| Crystal | Space group | Case | Method | Remark | ω_max(Γ) [cm-1] |
|---|---|---|---|---|---|
| chromium monoboride | #63 | - | PBEsol | without LO-TO splitting | 841 |
| ordered Cd0.5Hg0.5S | #115 | +4.5% shear strain between [110] and [001] | r2SCAN | without LO-TO splitting | 278 |
| RuPtPd4Si6 | #121 | - | PET-OMat-S (machine-learned potential) | without LO-TO splitting | 434 |
| TiW | #65 | +1.6% biaxial strain in the (010) plane, other dimensions held | PBE | without LO-TO splitting | 212 |